DFT results

Task: estimate the GAM result for 1T-TiSe2 (P-3m1) (at 4 GPa, started as octahedral (1T)) (remark: doubtful: it includes the strain energy of another functional's geometry).
Answer: ΔH relative to R-3m -24.36 meV/atom